Computed values

According to r²SCAN, trigonal LiFeRhSi3 (P-3m1, no. 164) has a largest atomic moment of 0.80 μB, a magnetisation of 0.00 T, a size of the spin polarisation at Fermi level of 0.00 % and a lead of parallel spins over the best other order of -5 meV per magnetic atom.
According to r²SCAN+U, Y8Cu7MgO20 (P1) (remark: the magnetic order is undecided) has a largest atomic moment of 0.67 μB, a magnetisation of 0.02 T and a lead of parallel spins over the best other order of 0.0 meV per magnetic atom.